Calculated properties

When Ta3C2 (R-3m, rhombohedral) is calculated with r2SCAN+rVV10, from the optical spectrum, the plasma energy of the free electrons is 5.33 eV.
When SrMg3Ag2 (P6/mmm, hexagonal) is calculated with r2SCAN, from the optical spectrum, the plasma energy of the free electrons is 5.92 eV.
When NaMgPdAgBiSb (R3m, rhombohedral) is calculated with r2SCAN+rVV10, from the optical spectrum, the plasma energy of the free electrons is 5.13 eV.
When LaMgCo (Cmcm, orthorhombic) is calculated with r2SCAN, from the optical spectrum, the plasma energy of the free electrons is 2.63 eV.
We ran r2SCAN+rVV10, from the optical spectrum on Tl3HfS2 (R3m, rhombohedral) and found that its plasma energy of the free electrons is 4.45 eV.
When CaBiTiNbO6 (R3, rhombohedral) is calculated with r2SCAN, from the optical spectrum, the plasma energy of the free electrons is 2.27 eV.
We ran r2SCAN+rVV10, from the optical spectrum on Y15Bi4Mg5AsSe15 (P4/mmm, tetragonal) (wavelength: 555, thickness: 200) and found that its plasma energy of the free electrons is 4.00 eV.
When Ca2Al3 (Cmcm, orthorhombic) is calculated with r2SCAN, from the optical spectrum, the plasma energy of the free electrons is 4.71 eV.
We ran r2SCAN, from the optical spectrum on MnB4 (Pnnm) and found that its plasma energy of the free electrons is 2.49 eV.
When Y2NS (R-3m, rhombohedral) is calculated with r2SCAN, from the optical spectrum, the plasma energy of the free electrons is 4.50 eV.
When NiPtAl2Si2 (P-4m2, tetragonal) is calculated with r2SCAN, from the optical spectrum, the plasma energy of the free electrons is 6.18 eV.
We ran r2SCAN, from the optical spectrum on CaY3CO3 (Pm-3m, cubic) and found that its plasma energy of the free electrons is 4.02 eV.